With DFT-r2SCAN, we obtain for Gd4Au2O9 [No. 60] a Gd spin moment magnitude (with SOC) of 6.83 μ_B. Calculations on Sc2Cr4Si5 [No. 72] with DFT-r2SCAN yield an electric field gradient Vzz at Sc of 1.39 ×10²¹ V/m², an EFG asymmetry parameter η at the Sc site of 0.92, a size of the Sc NMR quadrupolar coupling CQ of 7.42 MHz and a highest nuclear quadrupole resonance frequency of scandium of 1.44 MHz. Calculations on BaAu2InSn [No. 129] with DFT-r2SCAN yield a density of 9.59 g/cm3. Calculations on Y2CuN [No. 63] with DFT-r2SCAN yield a number of 4d electrons per yttrium atom in filled states of 1.9, a normalized first moment of the occupied Y 4d projected density of states about EF of -2.50 eV, a number of 3d electrons per copper atom in filled states of 9.7, a normalized first moment of the occupied Cu 3d projected density of states about EF of -3.17 eV, a number of 2p electrons per nitrogen atom in filled states of 4.1 and a normalized first moment of the occupied N 2p projected density of states about EF of -3.55 eV. Calculations on Y6P2Te3Se [No. 12] with r2SCAN+rVV10 yield a stiffness coefficient c44 of 79.0 GPa, a stiffness coefficient c55 of 41.3 GPa, a stiffness coefficient c66 of 35.8 GPa, a stiffness coefficient c15 of 17.4 GPa, a stiffness coefficient c25 of -11.3 GPa and a stiffness coefficient c35 of -8.9 GPa. With DFT-r2SCAN, we obtain for SrAuSn [No. 187] an average Bader charge of Sr of 1.42 e, an average Bader charge of Au of -1.08 e and an average Bader charge of Sn of -0.33 e. With r2SCAN+rVV10, we obtain for K3Re2OBr10 [I422] a conduction-band effective mass of 12.00 m0. Calculations on Cs4Ag2SbP [Amm2] with DFT-HSE06 yield a theoretical direct gap Eg^dir of 1.70 eV, a theoretical Eg^SOC of 1.65 eV and a theoretical spin-orbit-corrected direct band-gap energy of 1.68 eV. Calculations on CaPdGa [No. 62] with DFT-r2SCAN yield a calcium 3d density of states at the Fermi energy per eV per calcium atom of 0.39, a palladium 4d density of states at the Fermi energy per eV per palladium atom of 0.23, a gallium 4s density of states at the Fermi energy per eV per gallium atom of 0.049 and a gallium 4p density of states at the Fermi energy per eV per gallium atom of 0.88. Calculations on C27H26O5S [P1] with r2SCAN+rVV10 yield a number of 2p electrons per carbon atom in filled states of 2.8, a VBM-referenced center of mass of the occupied C 2p partial DOS of -4.92 eV, a number of 1s electrons per hydrogen atom in filled states of 0.7, a VBM-referenced center of mass of the occupied H 1s partial DOS of -5.54 eV, a number of 2p electrons per oxygen atom in filled states of 4.3 and a VBM-referenced center of mass of the occupied O 2p partial DOS of -4.07 eV. Calculations on iron tetrafluoride [No. 14] with r2SCAN+U+rVV10 yield a mean atoms-in-molecules (AIM) basin volume for Fe of 6.4 Å3 and a mean atoms-in-molecules (AIM) basin volume for F of 13.2 Å3. Calculations on C14H11Cl2NO [No. 9] with r2SCAN+rVV10 shifted to the HSE06 gap yield an energy at which direct absorption first reaches 1 per micrometre of 4.52 eV, a theoretical E_onset − Eg of 0.08 eV, an energy at which direct absorption first reaches 10 per micrometre of 4.69 eV, an α_dir(589 nm) of 0.00 per μm and an ideal solar conversion efficiency of a 0.5 micron thick PV cell without phonon-assisted absorption of 0.0 %. Calculations on Ba2InGa3Al4 [No. 115] with DFT-r2SCAN yield a number of 4s electrons per gallium atom in filled states of 1.1, a normalized first moment of the occupied Ga 4s projected density of states about EF of -6.56 eV, a number of 4p electrons per gallium atom in filled states of 2.5, a normalized first moment of the occupied Ga 4p projected density of states about EF of -2.86 eV, a number of 3p electrons per aluminum atom in filled states of 2.2 and a normalized first moment of the occupied Al 3p projected density of states about EF of -3.29 eV. Calculations on VAl12 [Im-3] with DFT-r2SCAN yield an unscreened Drude plasma frequency ħω_p of 4.19 eV, a lowest plasmon frequency of 16.41 eV, a LSPR quality factor −ε′/ε″ (λ = 633 nm) of 0.47, a solar absorptance of an opaque sample of 26 %, a daylight transmission at 10 nm thickness of 8 % and an average interband dielectric loss factor ε″ over the 800–2500 nm band of 84. Calculations on TaNi6Sn [No. 123] with DFT-r2SCAN yield a tantalum 5d density of states at the Fermi energy per eV per tantalum atom of 0.55, a nickel 3d density of states at the Fermi energy per eV per nickel atom of 0.44, a tin 5s density of states at the Fermi energy per eV per tin atom of 0.007 and a tin 5p density of states at the Fermi energy per eV per tin atom of 0.60. Calculations on Y3AgAl2 [No. 123] with DFT-r2SCAN yield a B0 of 67 GPa. With DFT-r2SCAN, we obtain for Sr5Si4 [No. 12] an ε1 at 633 nm of 11 and an ε2 at 633 nm of 11. With DFT-r2SCAN, we obtain for ScAgGa [No. 44] an ε″ (interband, 3 eV) of 11 and an ε″ (interband, 5 eV) of 7.5. With DFT-r2SCAN, we obtain for Ca3Mg11 [Immm] an unscreened Drude plasma frequency ħω_p of 4.40 eV, a smallest principal value of unscreened ħω_p of 4.17 eV, a lowest plasmon frequency of 10.00 eV, a LSPR quality factor −ε′/ε″ (λ = 633 nm) of 1.6, a solar absorptance of an opaque sample of 20 % and a daylight transmission at 10 nm thickness of 34 %. With r2SCAN+U, we obtain for Fe7(HPO4)4(PO4)2 [No. 2] a bulk/shear modulus ratio of 2.39, a longitudinal sound velocity of 6.43 km/s, a transverse elastic wave velocity vt of 3.33 km/s, a mean sound velocity vm of 3.73 km/s, a TD of 504 K and a κph,min of 1.5 W m⁻¹ K⁻¹. Calculations on Sc8RuZn2 [C2/m] with DFT-r2SCAN yield a volume per atom of 21 Å^3/atom. With DFT-r2SCAN, we obtain for MgNbPtCu [No. 216] a number of 4d electrons per niobium atom in filled states of 4.6, a normalized first moment of the occupied Nb 4d projected density of states about EF of -2.48 eV, a number of 5d electrons per platinum atom in filled states of 9.0, a normalized first moment of the occupied Pt 5d projected density of states about EF of -4.06 eV, a number of 3d electrons per copper atom in filled states of 9.7 and a normalized first moment of the occupied Cu 3d projected density of states about EF of -2.94 eV. Calculations on YCo2Ga5 [No. 71] with DFT-r2SCAN yield an ε1 at 633 nm of 2.7 and an ε2 at 633 nm of 17. Calculations on SrMg2Cu [No. 63] with DFT-r2SCAN yield a closest Mg–Cu contact distance of 2.79 Å and a closest Sr–Cu contact distance of 3.13 Å. With DFT-r2SCAN, we obtain for VMoPt2 [No. 123] an unscreened Drude plasma frequency ħω_p of 4.96 eV, a smallest principal value of unscreened ħω_p of 4.66 eV, a solar absorptance of an opaque sample of 36 %, a daylight transmission at 10 nm thickness of 10 %, a width of the energy range where the principal components of Re ε differ in sign of 0.00 eV and an average interband dielectric loss factor ε″ over the 800–2500 nm band of 42. Calculations on BaIr2Sn2 [No. 129] with DFT-r2SCAN (remark: metallic, and in good metals electrons carry most of the heat) yield a bulk/shear modulus ratio of 2.91, a longitudinal sound velocity of 3.76 km/s, a transverse elastic wave velocity vt of 1.83 km/s, a mean sound velocity vm of 2.05 km/s, a TD of 214 K and a κph,min of 0.51 W m⁻¹ K⁻¹. With DFT-r2SCAN, we obtain for BeMnSe2 [No. 122] a largest spin magnetic moment in an atom-centered sphere of 4.24 μ_B, a mean spin splitting ⟨ΔEs⟩ of the filled bands (topmost 1 eV) of 0.026 eV, an average spin splitting in the lowest 1 eV of unoccupied states of 0.014 eV and an E(best non-AM order) − E(best AM order) of 21 meV per magnetic atom. Calculations on cesium hexafluoroosmate(V) [No. 166] with DFT-r2SCAN yield a volume per atom of 19 Å^3/atom. Calculations on MnNiRhIn [No. 216] with DFT-r2SCAN yield a B0 of 159 GPa. Calculations on Rh2InGa2 [No. 127] with DFT-r2SCAN yield a reflectivity at 450 nm of 50 %, a reflectivity at 550 nm of 50 %, a reflectivity at 633 nm of 51 % and a reflectivity at 650 nm of 51 %. With DFT-r2SCAN, we obtain for K2TaF6 [No. 136] a heat of formation of -3.2 eV/atom. With DFT-r2SCAN, we obtain for Sr5SnGe2 [I4/mcm] a stiffness coefficient c11 of 64.1 GPa, a stiffness coefficient c12 of 20.5 GPa, a stiffness coefficient c13 of 19.4 GPa, a stiffness coefficient c33 of 49.5 GPa, a stiffness coefficient c44 of 26.1 GPa and a stiffness coefficient c66 of 34.1 GPa.